First-principles data

Within DFT-r2SCAN, Be3CdS2Se2 (space group R3m, #160) is found to have an ε_s of 8.8.
Within HSEsol, Zn2Al2S2Se3 (space group P-3m1, #164) is found to have a calculated bandgap energy of 1.18 eV.